| Compound | Space group | Case | Theory | Remark | Smallest-magnitude principal value of the ¹⁷O hyperfine tensor [MHz] | Oxygen-17 hyperfine interaction tensor eigenvalue with the middle absolute value [MHz] | Principal component of A(¹⁷O) with the largest absolute value [MHz] | Core correction A1c to the ¹⁷O Fermi-contact hyperfine coupling [MHz] |
|---|---|---|---|---|---|---|---|---|
| monoclinic hafnium(IV) oxide | - | Ca_Hf–W_Hf center, charge +1, spin 1/2, about C1 symmetry, nucleus: O with 2 Hf at 2.09 to 2.22 Å and 1 Ca at 2.27 Å, with the most spin | DFT-HSE06 | this charge is never the stable one | 80.2 | 81.3 | -291 | 105 |
| monoclinic ZrO2 | P21/c | Ti on Zr's site next to a vacancy of O, charge +1, spin 1/2, on the O site with 3 Zr at a mean 2.09 Å, about C1 symmetry, nucleus: O with 1 Ti at 2.09 Å and 3 Zr at 2.16 to 2.30 Å, 2.09 Å from the atom with the most spin | DFT-HSE06 | - | 0.09 | 3.87 | 4.65 | -0.64 |